HSE06 hybrid DFT run on ordered Ga₀.₈₇₅Al₀.₁₂₅As (space group F-43m), boron interstitial, atomically ordered alloy, each species in equilibrium with its pure elemental phase (remark: a lower state may be missing; not checked against measurements) finished: formation energy with the Fermi level at midgap = 4.05 eV, q minimizing the formation energy E_f(q) at EF = Eg/2 above the VBM = 1 e, formation energy at the VBM for charge state +1 = 3.31 eV, formation energy at the VBM for charge state -1 = 5.59 eV
PBEsol ΔSCF on r2SCAN+rVV10 geometries run on Ge(100)-p(2×2) (clean, buckled dimers), C atom (bonded to H, O and 2 C) of intact adsorbed AlMe2(OiPr), adsorbed at a surface density of 0.78 × 10¹⁴ per cm² (remark: its lab check passed, but had no case like this) finished: BE(C 1s) relative to E_vac of the surface prior to adsorption (single-line experimental calibration) = 291.20 eV
one-shot HSE06 on r2SCAN+rVV10 orbitals and geometries run on a free-standing (001) film of 7 cation layers cut from polar orthorhombic (Pca21) Hf0.5Zr0.5O2, polar axis c, Hf and Zr in alternate planes, bare, faces named by its polarization as cut (remark: not checked against measurements; the film left that phase as it relaxed, and what it became depends on the search) finished: surface excess energy per unit area relative to the parent crystal, averaged over both sides = 1.294 J/m^2, E − E(bulk monoclinic P21/c) = 371.9 meV per cation
r2SCAN meta-GGA run on O_i near the a-ZrO₂/a-Al₂O₃ interface, interface 2, depth 2.6 Å into a-Al₂O₃, CN(Al) = 2 and CN(O) = 1 for charge +2, CN(Al) = 3 for charge -2 (remark: one site in one model; a metastable level in HSE06; the defect moves or rebonds away from this site; not converged with the cell's size; its depth differs with its charge; the same calculation in HSE06 missed its lab check) finished: (-1/-2) charge transition level above the VBM of amorphous ZrO₂ = 1.10 eV
r2SCAN ΔSCF run on monoclinic hafnium(IV) oxide, complex formed by an indium atom occupying a hafnium lattice site and a magnesium atom occupying a hafnium lattice site, charge -1, atom: Mg with 7 O at 2.03 to 2.31 Å, part of the defect (remark: such values missed their lab check, which had only other elements; the frozen core may make Mg's shifts 10 to 20% too large) finished: Mg 2p core-level binding energy shift relative to substitutional Mg on the Hf site in charge state -2 = 0.43 eV, Mg 2p BE shift due to initial-state effects, relative to the Mg-on-Hf defect at q = -2 = 0.43 eV, core-hole screening contribution to the Mg 2p binding-energy shift with respect to substitutional Mg_Hf with charge -2 = 0.00 eV
r2SCAN+rVV10 on r2SCAN geometries run on elemental ruthenium (space group P6₃/mmc), cleavage along a (0001) plane doped with As at Ru sites, 1 As per 4 primitive in-plane unit cells (planar density 3.95 × 10¹⁴ cm⁻²), electrically neutral cell, fracture plane between layers initially 2.13 Å apart (remark: not checked against measurements; r2SCAN probably overstates the clean faces' magnetism) finished: Griffith work of fracture after relaxation (both fracture surfaces together) = 5.24 J/m^2
r2SCAN-D4/SMD//B3LYP-D4 run on the aqueous cleavage of the Ge-H bond of Ge(GeH3)3-H (a cluster model of germanium) by HF2⁻ with NH4⁺, 3 further explicit waters, etchant at 1 mol/L, its parts already together, direct path with no adduct (remark: this method missed its lab check; the change with temperature is unreliable; ωB97M-V's barriers for Ge and SiGe are far above those from measured etch rates) finished: log10(k_Eyring/s⁻¹) per bond at 80 °C with 1 mol/L pre-associated etchant = -6.5
LAK on r2SCAN geometries run on C-doped AlP (F-43m, 7.6×10²⁰ cm⁻³, 3.12% of Al sites substituted), periodic dopants in the neutral charge state, lattice vectors of the r2SCAN-relaxed undoped host, spin-orbit effects omitted (remark: not checked against measurements; one dopant per cell can't show mixed charge states) finished: number of free carriers each dopant contributes to the host bands = 0.00
HSE06 on r2SCAN geometries run on amorphous multicomponent oxide with In, Ga and Zn cations in a mole ratio of 1:4:1, O atom (bonded to 2 Ga and 1 Zn; 3.26 Å from the defect) at interstitial H (charge +1; as a hydroxyl; nearest metals Ga at 2.4 Å, In at 2.7 Å, Ga at 3.0 Å, Zn at 3.1 Å and Ga at 3.4 Å) (remark: such values missed their lab check; a learned potential made the glass) finished: ¹⁷O quadrupolar coupling constant C_Q = 4.92 MHz
r2SCAN on HSE06 geometries run on alpha-gallium mononitride, complex formed by a lithium atom occupying a gallium lattice site and a phosphorus atom occupying a nitrogen lattice site, charge +1, spin 1/2, about C1 symmetry, nucleus: N with 1 Li at 1.88 Å and 3 Ga at 1.89 to 1.91 Å, 2.94 Å from the atom with the most spin, mean of 2 alike (remark: this charge is never the stable one) finished: quadrupolar coupling constant CQ for nitrogen-14 = -1.66 MHz, Voronoi spin population of the atom = 0.090 electrons
r2SCAN+rVV10 on rev-vdW-DF2 geometries run on bare tetragonal SrTiO3(001), SrO-ended, ordered monolayer of the carboxylic acid C7H6O2 (R-COOH → RCOO* + H*, R = phenyl, H* on a surface anion), areal density 4.95 nm⁻², 3-molecule supercell (remark: this kind of calculation missed its lab check; such changes were mostly too negative) finished: work function shift relative to the uncoated surface, from the vacuum potential step in the absence of band bending = 1.80 eV
rev-vdW-DF2 run on CF₃C(O)CC(CF)O* → CF₃C(O)CCO* + CF* on Rh(100) (remark: not checked against measurements) finished: energy change of the surface reaction, each species adsorbed on its own = -0.49 eV
r2SCAN meta-GGA run on HfSi2 (space group Cmcm), free-standing 0.41 nm diameter [001] nanowire, 3 atoms per repeat, as HfSi2 finished: broken-bond fraction of the ideal bulk-truncated structure (bulk bonds ≤ 3.23 Å) = 62 %, ratio of undercoordinated to total atoms Nuc/N_tot for the ideal bulk truncation = 100 %
r2SCAN meta-GGA run on monoclinic zirconium(IV) oxide, technetium atom occupying a zirconium lattice site, N↑ − N↓ equivalent to 1 μB at q = +2 and 2 μB at q = +1 (remark: such values missed their lab check) finished: luminescence band width at 0 K for capture of an electron by the defect with charge +2 = 0.52 eV
r2SCAN+rVV10 run on β-Si₃N₄(0001) with NH₂ and NH coverages of 6.0 and 6.0 nm⁻², band of the antisymmetric C-H stretch of CH3 bonded to O (4 modes per cell) at the reacting site after the step N-H* + Si(nPr)(OMe)3 → N-Si(nPr)(OMe)2* + MeOH, cell covering 1.5 square nanometres (remark: the product may have lower forms) finished: mean length of the bonds involved in the stretch = 1.095 angstrom, Cartesian harmonic force constant k coupling the two atoms along their bond = 29.2 eV/Å²
rev-vdW-DF2 run on MoCl₂ on Si-precovered (17.7 nm⁻²), Si-terminated Mo₃Si(110), 1.35 nm² of surface per periodic cell (remark: the surface itself rearranges; an adsorbed state may be short-lived; the search may have missed a lower arrangement of the layer) finished: adsorbate net charge from Bader charge analysis = -0.68 e, change in work function due to adsorption = 0.37 eV, harmonic ν_max of the adsorbate = 323 cm⁻¹
rev-vdW-DF2 run on layer of adsorbed cyclopentadienyl (Cp) on the Al-terminated (100) surface of NiAl, 1.0 nm² of surface per periodic cell finished: electron work function at a surface coverage of 1.0 nm⁻² = 3.96 eV, average Bader charge per adsorbate at a coverage of 1.0 nm⁻² = -2.03 e, electron work function at a surface coverage of 2.0 nm⁻² = 3.78 eV, average Bader charge per adsorbate at a coverage of 2.0 nm⁻² = -2.04 e, electron work function at a surface coverage of 3.0 nm⁻² = 3.68 eV, average Bader charge per adsorbate at a coverage of 3.0 nm⁻² = -2.04 e
ωB97M-V//ωB97X-D3(BJ) run on gas-phase dissociation Sn(Me-amd)2⁻ (rearranged) → Sn(Me-amd)⁻ (rearranged) + Me-amd, Me-amd: N,N'-dimethylacetamidinato (remark: not checked against measurements; a ground state's spin is unsure; the ion is at best metastable; a dipole-bound anion wouldn't show in this basis) finished: dissociation energy (T = 0 K) = 3.01 eV
r2SCAN meta-GGA run on niobium disilicide (space group P6₂22), hafnium diffusing by the vacancy mechanism, replacing niobium, with a niobium-site vacancy as its partner (remark: not checked against measurements; an upper bound; activation energies built on it missed their lab check) finished: migration energy along [001] = 4.91 eV, Em (3D), upper bound = 5.20 eV, highest saddle-point energy for solute jumps, relative to the most stable solute–vacancy pair = 4.17 eV
harmonic transition-state theory on r2SCAN+rVV10//rev-vdW-DF2 run on reaction Ni(iPr-dad)2* → Ni(CH3CH(CH3)NCHCHNC(CH3)CH3)(iPr-dad)* + H* on Ni/Si-terminated NiSi(111) precovered with 2.6 H per nm², 1.54 nm² cell, iPr-dad: 1,4-diisopropyl-1,4-diazabutadiene (remark: the same calculation in rev-vdW-DF2 missed its lab check on clean surfaces' barriers; any barrier to entering the layer is left out; may be too fast, as any rise to the separated fragments isn't counted) finished: log10 of the reactive uptake coefficient at 300 °C, excluding site blocking by the layer = 0.0
RPBE//r2SCAN+rVV10 run on initially bare GaAs(110), after adsorbing 6.7 HCl per nm², removal of one surface atom as AsCl3(g), 1.35 nm² cell (remark: not checked against measurements; a rebuilt layer, which a real surface needn't reach; an upper bound) finished: ΔE_removal at the most favorable site found, with any ligands drawn from the surface = 2.30 eV
binary-encounter-Bethe (BEB) theory on G0W0 levels//ωB97X-D3(BJ) run on gaseous SeCl(NEt2), name: chloro(diethylamido)selenium (remark: not checked against measurements) finished: electron-impact total ionization cross section (TICS) at 70 eV = 22.0 Å², electron-impact total ionization cross section (TICS) at 100 eV = 21.1 Å², electron-impact total ionization cross section (TICS) at 200 eV = 16.4 Å², electron-impact total ionization cross section (TICS) at 500 eV = 9.41 Å², electron-impact total ionization cross section (TICS) at 1000 eV = 5.66 Å²
rev-vdW-DF2 run on the reaction CH3C(CH2)(CH3)N* → CH3C(CH2)CH3* + N* on Mo(110) precovered with 23.2 B per nm², 1.12 nm² cell (remark: not checked against measurements) finished: energy change of the surface reaction, each species adsorbed on its own = -0.28 eV
r2SCAN meta-GGA run on C_O near the a-Al₂O₃/bixbyite In₂O₃(001) interface, located in bixbyite-type In₂O₃ at a distance of 2.5 Å from interface 1 (remark: one site in one model; a metastable level in HSE06; the defect moves or rebonds away from this site; includes a wider rearrangement of the stack; an unsure charge correction; the same calculation in HSE06 missed its lab check) finished: EV-referenced ε(+6/+4) of bixbyite In₂O₃ = 1.36 eV
rev-vdW-DF2 run on substitutional Ta at the Si site 3.8 Å below the Co/Si-terminated CoSi₂(110) surface finished: z(Ta) − z(top atoms of clean surface) = -3.70 angstrom, Ta displacement from the ideal lattice site = 0.10 angstrom, r(Ta–nearest Co) = 2.38 angstrom, r(Ta–nearest Si) = 2.71 angstrom, Bader charge of the tantalum atom = 1.18 e, largest atomic displacement in the host lattice = 0.17 angstrom
optB86b-vdW on r2SCAN geometries run on vanadium aluminium carbide (space group P6₃/mmc), zirconium diffusing by the vacancy mechanism, replacing aluminum, with an aluminum-site vacancy as its partner (remark: the same calculation in r2SCAN missed its lab check; an upper bound; diffusion in real samples may be far faster) finished: equilibrium-vacancy diffusion activation energy with μ_Al set to bulk Al = 3.66 eV
ωB97M-V/C-PCM//B3LYP-D4 run on aqueous Sn-O scission with F⁻ as the etching species (Sn(OH)-OSnOH cluster for SnO), with 3 extra explicit water molecules and 1 M etchant, route where the new group first attaches to the metal (remark: this method missed its lab check; the metal has fewer neighbors than in many solids, so may react far more easily than its film; the metal may hold too few waters; ωB97M-V's barriers on metals are below measured ones; forms with a further bridge, which can be much lower, were left out) finished: ΔG‡(25 °C, largest rise from reactants or any earlier minimum) = 21.8 kJ/mol, log10 k (Eyring, per bond, k in s⁻¹, 25 °C, 1 M etchant) = 9.0
r2SCAN on r2SCAN+rVV10 geometries run on hexagonal 2H-MoTe₂ (P63/mmc) with Te sites 1.56% occupied by As (4.1×10²⁰ dopants/cm³), neutral dopants periodically arranged in the layered bulk, cell fixed to the undoped r2SCAN+rVV10 one, spin-orbit interaction omitted (remark: the same calculation in HSE06 missed its lab check) finished: computed doping-induced band gap change between the host-like band edges = -0.058 eV
r2SCAN meta-GGA run on Cu on Ga's site with added H near the interface of amorphous HfO2 on amorphous InGaZnO4, 3.1 Å into the amorphous InGaZnO4 from interface 1 (remark: one site in one model; shallow levels aren't counted) finished: q(EF = E_VBM), a-InGaZnO₄ = 1 e, equilibrium charge state at EF = EC in a-InGaZnO₄ = 0.00 e
TASK run on oxygen vacancy near the interface of germanium (001) with HfO₂, in a-HfO₂ at a distance of 3.4 Å from interface 1, where the upper Ge(001) surface meets HfO₂, at a position bonded to 3 Hf (remark: one site in one model; shallow levels aren't counted; includes a wider rearrangement of the stack; the defect moves or rebonds away from this site; a lower structure may be missing) finished: stable charge state at the Ge VBM = 2 e, stable charge state at the Ge CBM = 0.00 e
r2SCAN on HSE06 geometries run on w-aluminium nitride, complex formed by a germanium atom occupying an aluminum lattice site and an oxygen atom occupying a nitrogen lattice site, charge -1, spin 1/2, about C1 symmetry, nucleus: N with 3 Al at 1.82 to 1.84 Å, 2.33 Å from the atom with the most spin (remark: this charge is never the stable one; in a test radical the isotropic part was over 25% off the all-electron value) finished: isotropic hyperfine parameter A_iso of ¹⁴N = 63.0 MHz, ¹⁴N anisotropic hyperfine constant b (A∥ = a + 2b) = 5.87 MHz
LAK on r2SCAN geometries run on amorphous multicomponent oxide with In, Ga and Zn cations in a mole ratio of 2:1:3, Zn atom (bonded to 4 O; 3.93 Å from the defect) at an O vacancy holding two H (charge 0; as two H on metals; the missing O was bonded to 1 Ga and 3 Zn; nearest metals Zn at 1.9 Å, Zn at 2.0 Å, Zn at 2.5 Å, Ga at 3.2 Å and Zn at 3.3 Å) (remark: such values missed their lab check; a learned potential made the glass) finished: zinc-67 quadrupolar coupling C_Q = 31.4 MHz